Computed values

Formula  Space group  Case  Theory  Closest molybdenum–phosphorus distance, charge state +1 [Å]  off-centre displacement of the Mo atom at charge +1 [Å]  Closest molybdenum–phosphorus distance, charge state 0 [Å]  off-centre displacement of the Mo atom at charge 0 [Å]  Closest molybdenum–phosphorus distance, charge state -1 [Å]  off-centre displacement of the Mo atom at charge -1 [Å]
Ga3AlP4  P-43m  Mo at the Ga position (Mo_{Ga}), an ordered alloy  DD-RSH-CAM  2.36  0.02  2.35  0.01  2.34  0.02